Computed values

[DD-PBE0 on HSE06 geometries] monoclinic HfO₂, N–Ti defect pair (N_O–Ti_Hf), charge 0, spin 1/2, on the O site with 3 Hf at a mean 2.08 Å, about C1 symmetry, nucleus: O with 1 Ti at 1.87 Å and 2 Hf at 2.12 to 2.19 Å, 2.65 Å from the atom with the most spin (remark: this charge is never the stable one): isotropic ¹⁷O hyperfine coupling a = -13.3 MHz, axial ¹⁷O hyperfine coupling b (A∥ = a + 2b) = -9.75 MHz, quadrupole coupling eQVzz/h of ¹⁷O = -1.46 MHz, net spin on the atom (in its Voronoi cell) = 0.059 electrons
[DD-PBE0 on HSE06 geometries] alpha-Al₂O₃, Ta at the Al position (Ta_Al), charge -3, spin 1/2, about C1 symmetry, nucleus: O with 3 Al at 1.80 to 2.10 Å and 1 Ta at 2.15 Å, 2.15 Å from the atom with the most spin (remark: this charge is never the stable one): isotropic ¹⁷O hyperfine coupling a = -15.7 MHz, axial ¹⁷O hyperfine coupling b (A∥ = a + 2b) = -6.57 MHz, quadrupole coupling eQVzz/h of ¹⁷O = 2.84 MHz, net spin on the atom (in its Voronoi cell) = 0.056 electrons